Simulation summary

compound	case	method	remark	relaxation of the metal-layer spacing d_1,2 compared with the bulk crystal (first layer on the positive side of the polarization) [%]	relaxation of the metal-layer spacing d_2,3 compared with the bulk crystal (first layer on the positive side of the polarization) [%]	relaxation of the metal-layer spacing d_3,4 compared with the bulk crystal (first layer on the positive side of the polarization) [%]	relaxation of the metal-layer spacing d_4,5 compared with the bulk crystal (first layer on the positive side of the polarization) [%]	relaxation of the metal-layer spacing d_5,6 compared with the bulk crystal (first layer on the positive side of the polarization) [%]	relaxation of the metal-layer spacing d_6,7 compared with the bulk crystal (first layer on the positive side of the polarization) [%]
unsupported (101) nanosheet comprising 8 cationic layers of orthorhombic Pca21-ZrO₂	c-axis polarization, per 37 Å² cell: 2 extra OH⁻ on the positive side, 2 extra H⁺ on the negative side	r2SCAN+rVV10	not checked against measurements; it may have no barrier to the lower form; only metastable	-9.9	4.8	-6.3	2.4	-6.9	4.3